First-principles data

r²SCAN run on Sc2O3 (C2/m), -3.6% uniaxial strain along [001] finished: longest distance from Sc to its first shell of neighbours = 2.376 Å, mean transverse strain = 0.796 %
PBE run on ScPb2TaO6 (Pmm2), -1% uniaxial strain along [001] finished: longest distance from Sc to its first shell of neighbours = 2.232 Å, mean transverse strain = 0.244 %